Within r2SCAN meta-GGA, FeRu$_4$In$_5$ (P4/mmm, No. 123) (pressurized to 7.5 GPa) is found to have a DOS within ~0.2 eV of E$_F$ of 0.851 states/eV per atom, a spin polarization around the Fermi energy of -25.16 % and a maximum spin magnetic moment on a single atom of 2.428 μ_B.